Simulation summary

B7 Ni2 P11 [Imm2] by DFT-PBE → energy of formation -0.39 eV per atom
Bi1 Na1 Ni2 O6 [P312] by DFT (r2SCAN) → energy of formation -1.11 eV per atom
Au1 Li2 Sb1 [F-43m] by hybrid DFT (HSE06) → energy of formation -0.60 eV per atom
Cs2 Cu1 F6 Mn1 [P42/mnm] by r²SCAN+U → energy of formation -2.67 eV per atom
B2 Be1 N2 [P63/mmc] by DFT (r2SCAN) → energy of formation -0.55 eV per atom
Hg1 Pb1 Te4 Tl2 [C222] by r²SCAN+rVV10 → energy of formation -0.16 eV per atom
H1 Na1 O1 [Pnma] by DFT-PBE → energy of formation -1.32 eV per atom [observed: H1 Na1 O1 (Cmcm): formation enthalpy -425.61 kJ/mol (298.15 K)]
Tm2MgO4 [Fd-3m] by DFT (r2SCAN) → energy of formation -3.56 eV per atom
Sc2MgAl2Si2 [C2/m] by DFT-PBE → energy of formation -0.48 eV per atom
K1 Mn1 O4 [I-42m] by DFT-PBE → energy of formation -1.55 eV per atom [observed: K1 Mn1 O4 (Pnma): formation enthalpy -837 kJ/mol (298 K)]
Sr2Zn2O(BO3)2 [P-3] by r²SCAN+rVV10 → energy of formation -2.34 eV per atom
Ba2 Cd1 O3 [Pnma] by DFT (r2SCAN) → energy of formation -2.29 eV per atom